First-principles data

r²SCAN run on AlN (P63mc), periodically ordered alloy containing 1 Sb_N per 8 N lattice sites, wurtzite phase, neutral Al8N7Sb cell with P3m1 symmetry, under uniaxial tensile stress in the [0001] direction finished: stored elastic energy at 10% elongation = 100.9 meV atom⁻¹
r²SCAN run on GaAs (F-43m), under uniaxial strain perpendicular to (110), in-plane lattice parameters fixed finished: stored elastic energy at 1.2% elongation = 1.4 meV atom⁻¹, stored elastic energy at 3% elongation = 8.6 meV atom⁻¹, stored elastic energy at 6% elongation = 32.6 meV atom⁻¹, stored elastic energy at 9% elongation = 68.8 meV atom⁻¹, stored elastic energy at 12% elongation = 114.6 meV atom⁻¹, stored elastic energy at 15% elongation = 167.6 meV atom⁻¹
r²SCAN run on SiO2 (P3121), α-quartz structure, in uniaxial strain normal to (0001), lateral lattice held finished: stored elastic energy at 15% elongation = 97.7 meV atom⁻¹, stored elastic energy at 18% elongation = 153.0 meV atom⁻¹, stored elastic energy at 21% elongation = 222.4 meV atom⁻¹, stored elastic energy at 24% elongation = 305.2 meV atom⁻¹, stored elastic energy at 27% elongation = 400.7 meV atom⁻¹, stored elastic energy at 30% elongation = 508.1 meV atom⁻¹
r²SCAN run on Si (Fd-3m), periodically ordered alloy containing 1 Ge_Si per 32 Si lattice sites, neutral Si31Ge supercell, space group I-43m, (111)[11-2] shear, all other stress components relaxed finished: stored elastic energy under 21% shear deformation = 132.5 meV atom⁻¹, stored elastic energy under 24.5% shear deformation = 170.5 meV atom⁻¹, stored elastic energy under 28% shear deformation = 210.5 meV atom⁻¹, stored elastic energy under 31.5% shear deformation = 252.4 meV atom⁻¹, stored elastic energy under 33.2% shear deformation = 273.6 meV atom⁻¹, stored elastic energy under 34.1% shear deformation = 284.0 meV atom⁻¹
r²SCAN run on InP (F-43m), periodically ordered alloy containing 1 S_P per 8 P lattice sites, neutral In8P7S supercell, space group F-43m, (111)[11-2] shear, all other stress components relaxed finished: stored elastic energy under 42% shear deformation = 144.7 meV atom⁻¹, stored elastic energy under 43.9% shear deformation = 154.3 meV atom⁻¹, stored elastic energy under 45.5% shear deformation = 162.3 meV atom⁻¹, stored elastic energy under 47.2% shear deformation = 170.8 meV atom⁻¹, stored elastic energy under 49% shear deformation = 178.7 meV atom⁻¹
r²SCAN run on Si3N4 (P63/m), structure type β-Si3N4, tensile axis ∥ [2-1-10], other σij = 0 finished: stored elastic energy at 15% elongation = 236.7 meV atom⁻¹, stored elastic energy at 17.5% elongation = 314.6 meV atom⁻¹, stored elastic energy at 20% elongation = 399.0 meV atom⁻¹, stored elastic energy at 21.6% elongation = 455.2 meV atom⁻¹, stored elastic energy at 22.5% elongation = 486.9 meV atom⁻¹, stored elastic energy at 23.1% elongation = 494.7 meV atom⁻¹
r²SCAN run on Al (Fm-3m), under isotropic tensile stress finished: energy change ΔE from the unstrained state at 12% average linear strain = 389.1 meV atom⁻¹, energy change ΔE from the unstrained state at 14% average linear strain = 492.0 meV atom⁻¹, energy change ΔE from the unstrained state at 16% average linear strain = 597.2 meV atom⁻¹
r²SCAN run on Al2O3 (R-3c), corundum-type structure, in shear on (01-12) along [01-1-1], other stresses relaxed finished: stored elastic energy under 1.4% shear deformation = 1.0 meV atom⁻¹, stored elastic energy under 3.5% shear deformation = 6.2 meV atom⁻¹, stored elastic energy under 7% shear deformation = 24.6 meV atom⁻¹, stored elastic energy under 10.5% shear deformation = 54.7 meV atom⁻¹, stored elastic energy under 14% shear deformation = 96.0 meV atom⁻¹, stored elastic energy under 17.5% shear deformation = 147.8 meV atom⁻¹